When Sr3HfTiGeO9 (P3m1) is calculated with r2SCAN meta-GGA, the modulus of rigidity (G) is 115 GPa and the E-modulus is 286 GPa. We ran r2SCAN meta-GGA on the As_Se defect in RbGaSe2 (C2/c) and found that its room-temperature spectral width of the acceptor emission is 0.38 eV.